{"formula": "pristine (10-10)-oriented slab of wurtzite-phase ZnO", "case": "surface O atom (bonded to H and 3 Zn; 0.1 Å below the adsorbate-free surface's top heavy atom) beside reacted acetylacetone (enol) (split into C5H7O2 (on Zn) and H (on O)), θ = 0.75 nm⁻²", "xc": "PBEsol ΔSCF on r²SCAN+rVV10 geometries", "remark": "other products may be lower", "BE(O 1s) relative to E_vac of the surface prior to adsorption (single-line experimental calibration) [eV]": 537.51, "binding energy offset of the oxygen 1s photoemission peak from the substrate's own peak [eV]": 1.89}
{"formula": "hydroxylated monoclinic (-111) HfO2 with surface densities of 2.3 × 10¹⁴ cm⁻² terminal OH, 2.3 × 10¹⁴ cm⁻² bridging OH and 2.3 × 10¹⁴ cm⁻² H2O", "case": "surface O atom (bonded to H and Hf, and to Mg of the adsorbate; 0.2 Å below the adsorbate-free surface's top heavy atom) beside the adsorbed product of the step O-H* + MgCp2 → O-Mg(C5H5)* + CpH, θ = 0.76 nm⁻²", "xc": "HSE06 ΔSCF on r²SCAN+rVV10 geometries", "remark": "its lab check passed, but had no case like this; the product may have lower forms", "BE(O 1s) relative to E_vac of the surface prior to adsorption (single-line experimental calibration) [eV]": 536.22, "binding energy offset of the oxygen 1s photoemission peak from the substrate's own peak [eV]": 1.50}
{"formula": "bare β-Ga2O3(010)", "case": "surface O atom (bonded to Ga, and to Si of the adsorbate; 0.7 Å above the adsorbate-free surface's top heavy atom) beside reacted SiF4 (split into F3Si (on Ga and O) and F (on Ga)), coverage 0.73 per nm²", "xc": "HSE06 ΔSCF on r²SCAN+rVV10 geometries", "remark": "its lab check passed, but had no case like this; the surface is metastable, as it has a lower form; other products may be lower", "BE(O 1s) relative to E_vac of the surface prior to adsorption (single-line experimental calibration) [eV]": 538.07, "binding energy offset of the oxygen 1s photoemission peak from the substrate's own peak [eV]": 1.78}
{"formula": "Cl-terminated Si0.5Ge0.5(100)-(2×1) (one Cl per dimer atom)", "case": "O atom (bonded to 2 Si of the surface; one of 2 alike) of reacted O2 (split into 2 × O (on Si)), θ = 0.82 nm⁻²", "xc": "HSE06 ΔSCF on r²SCAN+rVV10 geometries", "remark": "one random arrangement of the alloy; other products may be lower", "BE(O 1s) relative to E_vac of the surface prior to adsorption (single-line experimental calibration) [eV]": 537.10}
{"formula": "amorphous Al2O3 with 7.2 OH groups/nm²", "case": "O atom (bonded to C and Si; one of 2 alike) of intact adsorbed (3-aminopropyl)triethoxysilane, θ = 0.45 nm⁻²", "xc": "PBEsol ΔSCF on r²SCAN+rVV10 geometries", "remark": "its lab check passed, but had no case like this; one small patch, and a learned potential made the glass; the surface is metastable, as it has a lower form", "BE(O 1s) relative to E_vac of the surface prior to adsorption (single-line experimental calibration) [eV]": 537.37, "binding energy offset of the oxygen 1s photoemission peak from the substrate's own peak [eV]": 1.33}
{"formula": "bare (001) surface of monoclinic ZrO2", "case": "surface O atom (bonded to H and 2 Zr; 0.1 Å below the adsorbate-free surface's top heavy atom) beside reacted MeOH (split into CH3O (on Zr) and H (on O)), θ = 0.93 nm⁻²", "xc": "PBEsol ΔSCF on r²SCAN+rVV10 geometries", "remark": "its lab check passed, but had no case like this; the surface is metastable, as it has a lower form; other products may be lower", "BE(O 1s) relative to E_vac of the surface prior to adsorption (single-line experimental calibration) [eV]": 536.99, "binding energy offset of the oxygen 1s photoemission peak from the substrate's own peak [eV]": 1.18}
{"formula": "bare C54-TiSi2(001)", "case": "O atom (bonded to C, and to Ti of the surface) of intact adsorbed COS, coverage 0.64 per nm²", "xc": "r²SCAN ΔSCF on r²SCAN+rVV10 geometries", "remark": "its lab check passed, but had no case like this; the thin slab distorts; the surface is metastable, as it has a lower form; partly dissociated, with a bond stretched by over 18%", "BE(O 1s) relative to the Fermi edge with single-line experimental calibration [eV]": 530.85}
{"formula": "(111) surface of TiN with a full oxygen overlayer where the next nitrogen layer would lie and hydrogen on every third oxygen atom", "case": "surface O atom (bonded to 3 Ti, and to Si of the adsorbate; 0.2 Å above the adsorbate-free surface's top heavy atom) beside the adsorbed product of the step O-H* + Si2Cl6 → O-Si(SiCl3)Cl2* + HCl (SiCl3 = trichlorosilyl), θ = 1.08 nm⁻²", "xc": "r²SCAN ΔSCF on r²SCAN+rVV10 geometries", "remark": "its lab check passed, but had no case like this; an idealized termination; the product may have lower forms", "BE(O 1s) relative to the Fermi edge with single-line experimental calibration [eV]": 532.24}
{"formula": "GaN(10-10), with one NH2 on each top Ga and one H on each top N", "case": "O atom (in C2H3O2, which has no bond to the surface; bonded to C; accepting 2 H bonds from N; one of 2 alike) of reacted acetic acid (split into C2H3O2 (with no bond to the surface) and H (on N)), coverage 1.01 per nm²", "xc": "HSE06 ΔSCF on r²SCAN+rVV10 geometries", "remark": "its lab check passed, but had no case like this; other products may be lower", "BE(O 1s) relative to E_vac of the surface prior to adsorption (single-line experimental calibration) [eV]": 534.90}
{"formula": "Ru(0001) surface with a monolayer of hydrogen adsorbed at fcc hollow sites", "case": "O atom (bonded to S, and to Ru of the surface) of intact adsorbed SO2, θ = 0.99 nm⁻²", "xc": "RPBE ΔSCF on r²SCAN+rVV10 geometries", "remark": "a bond of the surface opens", "BE(O 1s) relative to the Fermi edge with single-line experimental calibration [eV]": 530.25}
{"formula": "Al(111) (clean surface)", "case": "O atom (in CO; bonded to C) of reacted CO2 (split into O (on Al) and CO (on Al)), θ = 0.91 nm⁻²", "xc": "r²SCAN ΔSCF on r²SCAN+rVV10 geometries", "remark": "its lab check passed, but had no case like this; other products may be lower", "BE(O 1s) relative to the Fermi edge with single-line experimental calibration [eV]": 532.65}
{"formula": "clean MgO(100) surface", "case": "surface O atom (bonded to 5 Mg, and to Al of the adsorbate; 0.3 Å above the adsorbate-free surface's top heavy atom) beside intact adsorbed AlEt3, θ = 0.71 nm⁻²", "xc": "r²SCAN ΔSCF on r²SCAN+rVV10 geometries", "remark": "its lab check passed, but had no case like this", "BE(O 1s) relative to E_vac of the surface prior to adsorption (single-line experimental calibration) [eV]": 534.70, "binding energy offset of the oxygen 1s photoemission peak from the substrate's own peak [eV]": 0.83, "ΔBE_initial(O 1s) vs. substrate peak [eV]": 1.04, "O 1s final-state shift vs. the substrate line [eV]": -0.21}
{"formula": "bare bixbyite In2O3(111)", "case": "surface O atom (bonded to 3 In, and to Zr of the adsorbate; 0.2 Å below the adsorbate-free surface's top heavy atom; one of 3 alike) beside reacted ZrCl4 (split into Cl3Zr (on In and O) and Cl (on In)), coverage 0.56 per nm²", "xc": "PBEsol ΔSCF on r²SCAN+rVV10 geometries", "remark": "its lab check passed, but had no case like this; other products may be lower", "BE(O 1s) relative to E_vac of the surface prior to adsorption (single-line experimental calibration) [eV]": 535.46, "binding energy offset of the oxygen 1s photoemission peak from the substrate's own peak [eV]": 0.35}
{"formula": "clean GaAs(110) surface", "case": "O atom (bonded to O, and to As of the surface) of intact adsorbed O3, θ = 0.74 nm⁻²", "xc": "PBEsol ΔSCF on r²SCAN+rVV10 geometries", "remark": "its lab check passed, but had no case like this; at best metastable, as a reacted form is lower; a bond of the surface opens; less sure, as electrons probably drifted into a level that the hole pulls down", "BE(O 1s) relative to E_vac of the surface prior to adsorption (single-line experimental calibration) [eV]": 537.09}
{"formula": "amorphous InGaZnO4 with 6.9 OH per nm²", "case": "surface O atom (bonded to Ga, Zn and In, and to Zr of the adsorbate; 1.9 Å below the adsorbate-free surface's top heavy atom) beside the adsorbed product of the step O-H* + O-ZrCl3* → (O)2ZrCl2* + HCl (earlier: ZrCl4 binds at O-H and loses Cl as HCl), coverage 0.86 per nm²", "xc": "PBEsol ΔSCF on r²SCAN+rVV10 geometries", "remark": "its lab check passed, but had no case like this; one small patch, and a learned potential made the glass; the surface is metastable, as it has a lower form; the product may have lower forms", "BE(O 1s) relative to E_vac of the surface prior to adsorption (single-line experimental calibration) [eV]": 535.08, "binding energy offset of the oxygen 1s photoemission peak from the substrate's own peak [eV]": 0.43}
{"formula": "clean 4H-SiC (11-20)", "case": "O atom (in C5H7O2; bonded to C, and to Si of the surface; one of 2 alike) of reacted acetylacetone (enol) (split into C5H7O2 (on C and Si) and H (on C)), θ = 0.93 nm⁻²", "xc": "PBEsol ΔSCF on r²SCAN+rVV10 geometries", "remark": "other products may be lower", "BE(O 1s) relative to E_vac of the surface prior to adsorption (single-line experimental calibration) [eV]": 536.88}
{"formula": "α-cristobalite SiO2(101) surface with 4.9 single silanol groups per nm²", "case": "surface O atom (bonded to H and Si, and to Al of the adsorbate; 0.1 Å below the adsorbate-free surface's top heavy atom) beside the adsorbed product of the step O-AlMe2* + N2O → O-AlMe(OMe)* + N2 (earlier: AlMe3 monomer binds at O-H and loses Me as CH4), θ = 0.61 nm⁻²", "xc": "HSE06 ΔSCF on r²SCAN+rVV10 geometries", "remark": "its lab check passed, but had no case like this; the product may have lower forms", "BE(O 1s) relative to E_vac of the surface prior to adsorption (single-line experimental calibration) [eV]": 540.07, "binding energy offset of the oxygen 1s photoemission peak from the substrate's own peak [eV]": 2.12}
{"formula": "Cu(111) (clean surface)", "case": "O atom (bonded to C and Al, and to Cu of the surface; one of 2 alike) of intact adsorbed Al(OMe)3, θ = 1.14 nm⁻²", "xc": "RPBE ΔSCF on r²SCAN+rVV10 geometries", "remark": "its lab check passed, but had no case like this", "BE(O 1s) relative to the Fermi edge with single-line experimental calibration [eV]": 531.11}
{"formula": "amorphous Ta2O5 with 4.7 OH per nm²", "case": "O atom (in C3H8AlO2; bonded to H and Al) of the adsorbed product of the step O-AlMe(OiPr)* + H2O → O-Al(OH)(OiPr)* + CH4 (earlier: AlMe2(OiPr) monomer binds at O-H and loses Me as CH4), coverage 0.79 per nm²", "xc": "r²SCAN ΔSCF on r²SCAN+rVV10 geometries", "remark": "its lab check passed, but had no case like this; one small patch, and a learned potential made the glass; the surface is metastable, as it has a lower form; the product may have lower forms", "BE(O 1s) relative to E_vac of the surface prior to adsorption (single-line experimental calibration) [eV]": 535.87, "binding energy offset of the oxygen 1s photoemission peak from the substrate's own peak [eV]": 0.64, "ΔBE_initial(O 1s) vs. substrate peak [eV]": -1.19, "O 1s final-state shift vs. the substrate line [eV]": 1.83}
{"formula": "AlN(0001) slab with three F adatoms per four first-layer Al atoms", "case": "O atom (bonded to C) of intact adsorbed CO, θ = 1.00 nm⁻²", "xc": "HSE06 ΔSCF on r²SCAN+rVV10 geometries", "remark": "its lab check passed, but had no case like this; the slab has an unscreened polarization field; the slab's own field lowers the top's lines by roughly 0.55 eV against the substrate's; a bond of the surface opens; less sure, as electrons probably drifted into a level that the hole pulls down", "BE(O 1s) relative to E_vac of the surface prior to adsorption (single-line experimental calibration) [eV]": 541.91}
{"formula": "Rh(111) (clean surface)", "case": "O atom (bonded to C and Ti) of intact adsorbed Ti(OMe)4, θ = 1.01 nm⁻²", "xc": "r²SCAN ΔSCF on r²SCAN+rVV10 geometries", "remark": "its lab check passed, but had no case like this", "BE(O 1s) relative to the Fermi edge with single-line experimental calibration [eV]": 530.75}
{"formula": "TiN(001)/a-ZrO2/TiN(001) MIM structure with 5.2 added oxygen atoms per nm²", "case": "O atom (bonded to 3 Zr at 2.00 to 2.25 Å; 1.9 Å from the defect's centre; 5.3 Å into the amorphous ZrO2 from the electrode's outer plane) at an O vacancy (4.1 Å into the amorphous ZrO2 from the electrode's outer plane) in a stack", "xc": "LAK ΔSCF on r²SCAN geometries", "remark": "atoms' shifts narrowly missed their lab check; one small model of the interface; includes a wider rearrangement of the stack; atoms move off their sites; a lower structure may be missing; the oxide's binding energies are probably too high", "O 1s CEBE (zero at EF, scale calibrated to one measured line) [eV]": 529.87}
{"formula": "β-Si3N4(0001) with 6.0 NH2 and 6.0 NH per nm²", "case": "O atom (in C5CrO5; bonded to C; 5.1 Å above the adsorbate-free surface's top heavy atom) of the adsorbed product of the step Cr(CO)6 → Cr(CO)5* + CO, coverage 0.67 per nm²", "xc": "r²SCAN ΔSCF on r²SCAN+rVV10 geometries", "remark": "its lab check passed, but had no case like this; the product may have lower forms", "BE(O 1s) relative to E_vac of the surface prior to adsorption (single-line experimental calibration) [eV]": 536.81}
{"formula": "clean rutile TiO2(110) surface", "case": "surface O atom (bonded to H and 2 Ti; level with the adsorbate-free surface's top heavy atom) beside the adsorbed product of the step H2O → OH* + H* (H2O dissociates at a bond to H), θ = 0.87 nm⁻²", "xc": "HSE06 ΔSCF on r²SCAN+rVV10 geometries", "remark": "the product may have lower forms", "BE(O 1s) relative to E_vac of the surface prior to adsorption (single-line experimental calibration) [eV]": 537.41, "binding energy offset of the oxygen 1s photoemission peak from the substrate's own peak [eV]": 1.27}